ZrSe2 in R-3m, -0.75% (0001) biaxial strain / HSE06+D3 / out-of-plane strain ε_⊥ for the (0001) orientation: 0.320 %
ordered Hf0.5Zr0.5STe in P-3m1, +1.5% (0001) biaxial strain / r2SCAN+rVV10 / out-of-plane strain ε_⊥ for the (0001) orientation: -0.782 %
ordered Ga0.5Al0.5N in R3m, +3.6% (0001) biaxial strain / PBEsol / out-of-plane strain ε_⊥ for the (0001) orientation: -1.418 %
PdO2 in P63mc, +1% (0001) biaxial strain / r2SCAN+D3(BJ) / out-of-plane strain ε_⊥ for the (0001) orientation: -1.327 %
SrHOI in P63mc, -2% (0001) biaxial strain / r²SCAN / out-of-plane strain ε_⊥ for the (0001) orientation: 1.032 %
SrThBr6 in R-3, -1% (0001) biaxial strain / r²SCAN / out-of-plane strain ε_⊥ for the (0001) orientation: 0.919 %
Sn2PtSe6 in P-31m, +1.5% biaxial strain in the (0001) plane / r2SCAN+rVV10 / out-of-plane strain ε_⊥ for the (0001) orientation: -1.655 %
ordered Sn0.25Si0.25Ge0.5 in P3m1, +1% (0001) biaxial strain / r²SCAN / out-of-plane strain ε_⊥ for the (0001) orientation: -0.302 %
Cd4Zn3S6Se in R3m, -1% (0001) biaxial strain / HSE06 / out-of-plane strain ε_⊥ for the (0001) orientation: 0.719 %
ordered ZrS0.5Se0.5Te in P3m1, -3% (0001) biaxial strain / r2SCAN+rVV10 / out-of-plane strain ε_⊥ for the (0001) orientation: 1.924 %
TaSe2 in R-3m, +1% biaxial strain in the (0001) plane / r2SCAN+D3(BJ) / out-of-plane strain ε_⊥ for the (0001) orientation: -0.412 %
SnZr3STe7 in P3m1, -1.2% (0001) biaxial strain / r2SCAN+rVV10 / out-of-plane strain ε_⊥ for the (0001) orientation: 0.744 %